formula & space group & functional & remark & mixing energy relative to SrBi$_2$S$_6$ and SrAs$_2$S$_6$ in the P$\bar{3}$1m structure [meV per atom] \\
\hline
trigonal SrBiAsS$_6$ & P312, No. 149 & HSE12 & doubtful: it includes the strain energy of another functional's geometry & 18.38 \\